Computed values

- Si (silicon), Ge_Si–Se_Si center, charge +1, spin 1/2, about C3v symmetry, nucleus: Si with 4 Si at 2.35 to 2.36 Å, 7.93 Å from the atom with the most spin, mean of 3 alike: PBEsol on HSE06 geometries (remark: probably depends on the cell's size) net spin on the atom (in its Voronoi cell) 0.009 electrons